clean GaAs(110), etch step *GaF + F2(g) → *GaF-F + F (on 1 As), where F is shared with Ga (F2 splitting its F-F bond; once the site has reacted with 1 F2), 1.35 nm² cell by HSE06-D3(BJ)//r2SCAN+rVV10 (remark: not checked against measurements; a barrierless path may exist; a higher saddle may lie on the way; a lower path may exist; the molecule first splits at other atoms; the saddle covers only a later part of the step) → activation barrier (from the start of the path) 0.44 eV, transition-state energy (relative to the separated reactants) -5.20 eV
glassy GeSe, reaction Ge-Ge + H2S → Ge-SH + H-Ge of one molecule with one Ge-Ge bond, at one 2.6 Å bond picked as typical, with the attacked Ge bonded to 3 Se and 1 Ge, and the leaving Ge to 2 Se and 1 Ge at angles of 94° and 103° to the bond by r2SCAN+rVV10 (remark: barely checked against measurements; a learned potential made the glass; other bonds change too; probably about 0.2 eV too low, to judge by coupled cluster on molecules; includes the molecule's move from another atom, where it may react more easily; the attacked bond doesn't fully break) → activation barrier (from the molecule's lowest state beside the bond) 1.07 eV
amorphous GeSe2, reaction Se-Se + HBr → Se-Br + H-Se of one molecule with one Se-Se bond, mean over 3 typical bonds by PBE0-D3(BJ) on r2SCAN+rVV10 geometries (remark: barely checked against measurements; a learned potential made the glass; probably about 0.2 eV too low, to judge by coupled cluster on molecules; many such bonds gave no path; at some sites the attacked bond doesn't fully break) → activation barrier (from the molecule's lowest state beside the bond) 1.63 eV
α-quartz SiO2(0001) surface with 9.7 F atoms/nm², etch step (*O)SiF3 + CH3F(g) → *OCH3 + SiF4(g) (CH3F breaking the last Si-O back bond; once the site has reacted with 1 HF), 1.44 nm² cell by HSE06-D3(BJ)//r2SCAN+rVV10 with a CCSD(T) cluster correction (remark: r2SCAN+rVV10 missed its lab check on barriers; a barrierless path may exist; a higher saddle may lie on the way; other bonds change too; the saddle covers only a later part of the step) → activation barrier (from the adsorbed state) 3.44 eV, transition-state energy (relative to the separated reactants) 3.22 eV, overall barrier (largest rise from any state to a later one, desorption included) 3.44 eV
fluorinated α-Al2O3(0001), θ(F) = 15.3 nm⁻², ligand transfer F* + GaCl3 → Cl* + GaFCl2, which hands Cl to a top Al atom (originally bonded to 3 O and 3 F), 1.37 nm² cell by rev-vdW-DF2//r2SCAN+rVV10 (remark: r2SCAN+rVV10 missed its lab check on barriers; a surface atom is also pulled from its site) → activation barrier (from the adsorbed state) 2.00 eV, transition-state energy (relative to the separated reactants) 1.68 eV, reverse barrier (from the adsorbed products) 0.12 eV
bare InSb(110) surface, reaction GaCl3(g) → GaCl2* + Cl* (dissociative adsorption; GaCl2 goes to the Sb atom and Cl to the In atom) at two bonded surface atoms (bare In and bare Sb), 1.80 nm² cell by HSE06-D3(BJ)//r2SCAN+rVV10 (remark: r2SCAN+rVV10 missed its lab check on barriers) → activation barrier (from the adsorbed state) 0.84 eV, transition-state energy (relative to the separated reactants) -1.42 eV, reverse barrier 0.44 eV
2×1-reconstructed Si(100) surface with each dimer atom capped by a single hydrogen atom, reaction Si-H* + Ge2H6 → Si-GeH3* + GeH4 (ligand exchange on a hydrogen-ended surface; GeH3 = germyl), 1.18 nm² cell by HSE06-D3(BJ)//r2SCAN+rVV10 with a CCSD(T) cluster correction (remark: not checked against measurements) → activation barrier (from the adsorbed state) 2.78 eV, transition-state energy (relative to the separated reactants) 2.28 eV, reverse barrier (from the adsorbed products) 1.29 eV, overall barrier (largest rise from any state to a later one, desorption included) 2.78 eV
glassy ZrSiO4, reaction Si-O + NH3 → Si-NH2 + H-O of one molecule with one Si-O bond, at the bond with the lowest transition state found by PBE0-D3(BJ) on r2SCAN+rVV10 geometries (remark: barely checked against measurements; a learned potential made the glass; probably about 0.2 eV too low, to judge by coupled cluster on molecules; the search is unsure in glasses with a metal; a higher saddle may lie on the way; includes the molecule's move from another atom, where it may react more easily) → activation barrier (from the molecule's lowest state beside the bond) 1.09 eV
adsorbate-free Ge(001)-(2×1), reaction Sb(CH3)3(g) → Sb(CH3)2* + CH3* (dissociative adsorption; the two halves go to facing atoms of two dimer rows) at whichever two nearby dimer atoms give the lowest path (bare Ge and bare Ge), 2.56 nm² cell by RPBE//r2SCAN+rVV10 (remark: r2SCAN+rVV10 missed its lab check on barriers) → activation barrier (from the adsorbed state) 1.31 eV, transition-state energy (relative to the separated reactants) 0.84 eV, reverse barrier 1.54 eV
hydroxylated bixbyite Y2O3(111), with 3.1 bridging OH per nm², etch step *Y + *OH + HCl(g) + H2O(g) → *Y-Cl + H2O(g) + H2O(g) (HCl turning OH into H2O, with H2O as the proton's relay), 1.94 nm² cell by RPBE//r2SCAN+rVV10 (remark: not checked against measurements; a barrierless path may exist; a lower path may exist; the barrier may be largely the molecule's release from another site) → activation barrier (from the adsorbed state) 0.17 eV, transition-state energy (relative to the separated reactants) -0.06 eV, reverse barrier (from the adsorbed products) 1.58 eV, overall barrier (largest rise from any state to a later one, desorption included) 0.70 eV
otherwise adsorbate-free GaAs(110) surface, reaction CH3* + H* → CH4(g) (recombinative desorption) at two bonded surface atoms (Ga-CH3 and P-H), 1.35 nm² cell by RPBE//r2SCAN+rVV10 (remark: r2SCAN+rVV10 missed its lab check on barriers; a higher saddle may lie on the way) → activation barrier 1.81 eV, reverse barrier (from the adsorbed products) 2.00 eV
clean GaP(110), etch step *PH2 + *PH → *P + PH3(g) (PH3 forming from PH2 and a neighbouring PH; once the site has reacted with 3 HBr), 1.25 nm² cell by rev-vdW-DF2//r2SCAN+rVV10 (remark: not checked against measurements; the initial surface may have a lower form) → activation barrier 1.86 eV
Cl-terminated Si0.5Ge0.5(100)-(2×1) with one Cl per dimer atom, etch step (*Ge)(*Si)GeCl2 → the surface without it + GeCl2(g) (GeCl2 leaving; once the site has reacted with 1 HCl), at the Ge that starts bonded to Cl at 2.17, Cl at 2.18, Si at 2.41 and Ge at 2.45 Å, whose 2.41 Å bond breaks, whose 2.45 Å bond breaks, 1.22 nm² cell by r2SCAN+rVV10 (remark: this method missed its lab check on barriers; includes the strain of a crowded layer; one random arrangement of the alloy) → activation barrier 1.53 eV, reverse barrier (from an intermediate) 0.89 eV, overall barrier (largest rise from any state to a later one, desorption included) 1.92 eV
LaF3(0001) facet, ligand transfer F* + BF2Cl → Cl* + BF3, which hands Cl to a top La atom (originally bonded to 9 F), 1.33 nm² cell by HSE06-D3(BJ)//r2SCAN+rVV10 (remark: r2SCAN+rVV10 missed its lab check on barriers; a higher saddle may lie on the way; a lower path may exist) → activation barrier (from the adsorbed state) 0.28 eV, transition-state energy (relative to the separated reactants) -1.07 eV, reverse barrier (from the adsorbed products) 0.21 eV
β-Si3N4(0001) with 6.0 OH and 6.0 NH per nm², reaction O-H* + AlMe3 → O-AlMe2* + CH4 (first ligand exchange), 1.50 nm² cell by r2SCAN+rVV10 (remark: this method missed its lab check on barriers) → activation barrier (from the adsorbed state) 0.63 eV, transition-state energy (relative to the separated reactants) -0.58 eV, reverse barrier (from the adsorbed products) 1.71 eV
Ge(001)-(2×1):Cl surface, apart from the reacting sites, reaction CH3* + H* → CH4(g) (recombinative desorption) at the two atoms of one dimer (Ge-CH3 and Sn-H), 2.56 nm² cell by RPBE//r2SCAN+rVV10 (remark: r2SCAN+rVV10 missed its lab check on barriers; the surface rearranged as it relaxed) → activation barrier 1.75 eV, reverse barrier (from the adsorbed products) 1.71 eV
Re(0001) with a terrace F coverage of 3.8 nm⁻², etch step *ReF3 + *F → ReF4(g) (the Re is an adatom, and takes F from the terrace), 1.05 nm² cell by RPBE//r2SCAN+rVV10 (remark: not checked against measurements; a structure isn't fully relaxed; the path was followed in a higher electronic state) → activation barrier 0.70 eV
TiN(111) terminated by a full O layer occupying the next N lattice sites, with one O in three bearing H, reaction O-H* + AlMe3 → O-AlMe2* + CH4 (first ligand exchange), 0.93 nm² cell by rev-vdW-DF2//r2SCAN+rVV10 (remark: r2SCAN+rVV10 missed its lab check on barriers) → activation barrier (from the adsorbed state) 0.18 eV, transition-state energy (relative to the separated reactants) -1.28 eV, reverse barrier (from the adsorbed products) 0.78 eV
glassy Na2Si2O5, reaction Si-O + HF → Si-F + H-O of one molecule with one Si-O bond, at one 1.57 Å bond picked for a low transition state, with the attacked Si bonded to 4 O, and the leaving O to 1 Si and 3 Na at angles of 94°, 99° and 127° to the bond by r2SCAN on r2SCAN+rVV10 geometries (remark: barely checked against measurements; a learned potential made the glass; other bonds change too; probably about 0.2 eV too low, to judge by coupled cluster on molecules; the search is unsure in glasses with a metal; includes the molecule's move from another atom, where it may react more easily; the attacked bond doesn't fully break; a higher saddle may lie on the way) → activation barrier (from the molecule's lowest state beside the bond) 0.07 eV
AlN (0001) growth surface, 2×2, with N adatoms and H surface coverage, reaction H(g) + H* → H2(g) (abstraction by a radical) at a surface N adatom, 1.00 nm² cell by RPBE//r2SCAN+rVV10 (remark: r2SCAN+rVV10 missed its lab check on barriers) → activation barrier (from the adsorbed state) 0.43 eV, transition-state energy (relative to the separated reactants) 0.46 eV, reverse barrier (from the adsorbed products) 0.13 eV, overall barrier (largest rise from any state to a later one, desorption included) 0.46 eV
clean Al(111), reaction Cl* + SiH3* → SiH3Cl (ligand's removal by a reducing agent's fragment; following SiH3Cl → SiH3* + Cl*; the grafted Si is bonded to one Al of the surface), 1.10 nm² cell by rev-vdW-DF2//r2SCAN+rVV10 (remark: not checked against measurements; its electronic state is in doubt) → activation barrier 1.11 eV, reverse barrier (from the adsorbed products) 0.63 eV
hydroxylated rutile SnO2(110), with 4.7 terminal OH and 4.7 bridging OH per nm², reaction O-SnBr3* + H2O → O-SnBr2(OH)* + HBr (co-reactant's ligand exchange; following O-H* + SnBr4 → O-SnBr3* + HBr; the grafted Sn is bonded to one O and one OH of the surface), 1.29 nm² cell by ωB97M-V//r2SCAN+rVV10 (remark: r2SCAN+rVV10 missed its lab check on barriers; sensitive to the slab's thickness) → activation barrier (from the adsorbed state) 0.99 eV, transition-state energy (relative to the separated reactants) 0.38 eV, reverse barrier (from the adsorbed products) 0.15 eV, overall barrier (largest rise from any state to a later one, desorption included) 1.10 eV
otherwise H-passivated diamond(001)-2×1, reaction H(g) + CH3* → CH4(g) (abstraction by a radical) at a surface C atom, a neighbouring C bears H, 1.01 nm² cell by ωB97M-V//r2SCAN+rVV10 (remark: r2SCAN+rVV10 missed its lab check on barriers) → activation barrier (from the adsorbed state) 1.46 eV, transition-state energy (relative to the separated reactants) 1.49 eV, reverse barrier (from the adsorbed products) 2.28 eV, overall barrier (largest rise from any state to a later one, desorption included) 1.49 eV
borophosphosilicate glass (BPSG) with 3 B and 2 P atoms per 14 Si atoms (Si28B6P4O75 cell), reaction Si-O + H2S → Si-SH + H-O of one molecule with one Si-O bond, at the bond with the lowest transition state found by r2SCAN on r2SCAN+rVV10 geometries (remark: barely checked against measurements; the glass is a bond-switching model; probably about 0.2 eV too low, to judge by coupled cluster on molecules) → activation barrier (from the molecule's lowest state beside the bond) 1.23 eV